{"compound": "Mo (bcc) grain boundary (Σ3, twist, (110) plane) with Hf solute", "system": "solute concentration at the boundary of 1 atom/0.84 nm²", "method": "DFT (r2SCAN)", "remark": "not checked against measurements", "surface binding energy of the solute relative to a substitutional site in bulk Mo, negative for binding, at the most stable site on either fracture surface [eV]": -0.68}
{"compound": "cubic Mg3CdTe4", "space_group": "P-43m, cubic", "system": "oxygen dopant on a tellurium site (O_Te), alloy with ordered site occupancies", "method": "r2SCAN+rVV10", "O–Mg nearest-neighbour bond length for charge +1 [Å]": 1.93, "distance of the O atom from the lattice site, charge +1 [Å]": 0.59}
{"compound": "Si(100)-(2×1), with one Cl on each dimer atom", "system": "C atom (in C2H2; bonded to H and C, and to Cl of the surface) of reacted C2H2 (turned into C2H2Cl (with Cl from the slab, on Si)), coverage 0.85 per nm²", "method": "r2SCAN+rVV10", "remark": "other products may be lower", "bonded C–H distance [Å]": 1.08, "r(C-C) [Å]": 1.33, "C–Cl bond length to the surface [Å]": 1.72, "z − z(top heavy atom of the adsorbate-free surface) [Å]": 0.4}
{"compound": "the aqueous oxidation of the Ge-Ge bond of GeH(GeH3)2-GeH3 (a cluster model of germanium) by peracetic acid with HF", "system": "3 further explicit waters, etchant at 1 mol/L, its parts already together, one-step oxidation", "method": "ωB97M-V/C-PCM//B3LYP-D4", "remark": "this method missed its lab check", "G(reactant complex) − G(separated reactants) at 25 °C [kJ/mol]": 37.2, "Gibbs energy ΔG of the post-reactive complex relative to the reactants at infinite separation (25 °C) [kJ/mol]": -317.1}
{"compound": "Ti5Si3", "space_group": "P63/mcm", "system": "Mg on Si's site, rich limits set by the pure elements or spontaneous vacancies, ignoring other compounds", "method": "PBEsol on r2SCAN geometries", "remark": "not checked against measurements", "Mg impurity formation energy in the Ti-rich limit, referenced to bulk Mg [eV]": 1.50, "Mg impurity formation energy in the Si-rich limit, referenced to bulk Mg [eV]": 3.74}
{"compound": "HCHO adspecies on the Al termination of Ni2Al3(10-11)", "method": "detailed balance with unit sticking on rev-vdW-DF2", "remark": "this method missed its lab check on binding energies", "log10 of the desorption rate constant in s⁻¹ at 200 °C": -9.5, "log10 of the desorption rate constant in s⁻¹ at 300 °C": -4.8, "log10 of the desorption rate constant in s⁻¹ at 400 °C": -1.6}
{"compound": "Ni2Si", "space_group": "Pnma", "system": "free-standing 0.37 nm thick (010) film, 2 atomic layers, 300 K, current along [001]", "method": "DFT (r2SCAN)", "remark": "not checked against measurements", "ballistic conductance per unit width for a Fermi level shift of -0.2 eV [G₀/nm]": 5.12, "ballistic conductance per unit width for a Fermi level shift of -0.1 eV [G₀/nm]": 4.86, "ballistic conductance per unit width for a Fermi level shift of +0.1 eV [G₀/nm]": 5.11, "ballistic conductance per unit width for a Fermi level shift of +0.2 eV [G₀/nm]": 4.32}
{"compound": "the 180° domain wall on (010) in polar orthorhombic (Pca21) Hf0.5Zr0.5O2", "system": "with the tetragonal pattern kept and the polar layers shifted by half a cell, cations ordered in planes that alternate along a", "method": "r2SCAN+rVV10", "remark": "not checked against measurements", "computed band-gap energy (of a single domain, on the supercell's k-mesh) [eV]": 4.61, "computed band-gap energy (with the walls, on the supercell's k-mesh) [eV]": 4.58, "valence band edge relative to the single-domain value [eV]": 0.05, "conduction band minimum relative to that of a single domain [eV]": 0.02}
{"compound": "reaction IrCp(CO)2* → Ir(cyclo[CCHCHCHCH])(CO)2* + H* on Ir(211) precovered with 1.6 (Cp) per nm²", "system": "supercell area of 1.82 nm²", "method": "harmonic transition-state theory on rev-vdW-DF2", "remark": "this method missed its lab check on clean surfaces' barriers; may be too fast, as any rise to the separated fragments isn't counted", "base-10 logarithm of the forward reaction rate constant in s⁻¹ at 200 °C": 8.3, "base-10 logarithm of the forward reaction rate constant in s⁻¹ at 300 °C": 9.2, "base-10 logarithm of the forward reaction rate constant in s⁻¹ at 400 °C": 9.7, "common logarithm of the reaction probability per surface collision from the gas phase at 300 °C, layer blocking not included": 0.0}
{"compound": "β-Si3N4(0001) terminated with 6.0 NH2 and 6.0 NH groups per nm²", "system": "reaction N-H* + Ta(OEt)5 → N-Ta(OEt)4* + EtOH (first ligand exchange), cell area 1.50 nm²", "method": "r2SCAN+rVV10", "Ta–N interatomic distance for the new bond in the product structure [Å]": 1.95}
{"compound": "monoclinic HfO2(-111) hydroxylated to 2.3 bridged and 2.3 terminal OH groups/nm²", "system": "surface O atom (bonded to H and 2 Hf; 0.3 Å below the adsorbate-free surface's top heavy atom) beside the adsorbed product of the step O-Hf(OtBu)3* + H2O → O-Hf(OH)(OtBu)2* + tBuOH (earlier: Hf(OtBu)4 binds at O-H and loses OtBu as tBuOH), surface coverage 0.76 nm⁻²", "method": "HSE06 ΔSCF on r2SCAN+rVV10 geometries", "remark": "its lab check passed, but had no case like this; the product may have lower forms", "O 1s core-level binding energy (CLBE, from the surface's pre-adsorption vacuum level, aligned to one measured peak) [eV]": 536.29, "O 1s core-level shift with respect to the substrate line [eV]": 1.10}
{"compound": "hexagonal BN", "system": "oxygen dopant on a nitrogen site paired with an oxygen dopant on a nitrogen site (O_N–O_N), at the measured lattice, charge -1, spin 1/2, about C1 symmetry, nucleus: O with 2 B at 1.37 Å, part of the defect, 2.56 Å from the atom with the most spin", "method": "hybrid DFT (HSE06)", "remark": "the sign means little, as η is near 1", "nuclear quadrupole coupling constant of ¹⁷O [MHz]": -5.45, "asymmetry parameter η": 0.93}
{"compound": "O interstitial near the amorphous HfO2/amorphous In3GaZn2O8 interface", "system": "located 4.3 Å from interface 2 within a-In3GaZn2O8, at q = +2 bonded to 1 In + 2 O, at q = -2 bonded to 3 In + 1 Zn", "method": "hybrid DFT (HSE06)", "remark": "one site in one model; a metastable level; not converged with the cell's size; its depth differs with its charge; this method missed its lab check; includes rebonding", "configuration coordinate displacement ΔQ for the +2/+1 transition [amu^½ Å]": 12.4}
{"compound": "α-cristobalite SiO2(101) surface with 4.9 NH2 groups per nm²", "system": "etch step (*O)SiF3 + HF(g) → *OH + SiF4(g) (HF breaking the last Si-O back bond; once the site has reacted with 2 HF), cell area 1.63 nm²", "method": "HSE06-D3(BJ)//r2SCAN+rVV10 with a ωB97M-V cluster correction", "remark": "not checked against measurements; a better way to the gas may need less; the surface is metastable, as it has a lower form", "E_des of the gaseous product [eV]": 0.48}
{"compound": "β-SiC", "system": "hydrogen interstitial defect paired with a carbon-on-silicon antisite (H_i–C_Si), 3C host, spin-1/2 center in the 0 charge state, symmetry close to C_3v", "method": "DD-PBE0 on HSE06 geometries", "total carbon spin population [electrons]": 0.61, "total hydrogen spin population [electrons]": 0.04, "total silicon spin population [electrons]": 0.35}
{"compound": "interstitial H near the interface of amorphous Al2O3 on monolayer MoS2", "system": "0.4 Å into the amorphous Al2O3 from interface 1, bonded to 1 O at charge +1, bonded to 1 S at charge -1, Fermi level at the VBM of monolayer MoS2, against H2 molecules", "method": "HSE06+D3(BJ)", "remark": "one site in one model; not checked against measurements", "formation energy (q = +1) [eV]": -2.22, "formation energy (q = -1) [eV]": 3.22}